Computed values

substitutional Al on Si sites at the (011) twin boundary of MnP-type NiSi, solute on the Si site 2.0 Å away from the interface plane, boundary area of 0.66 nm² per solute atom / DFT (r2SCAN) (remark: not checked against measurements) / solute segregation energy, referenced to a substitutional site in bulk NiSi (negative values favour segregation) 0.13 eV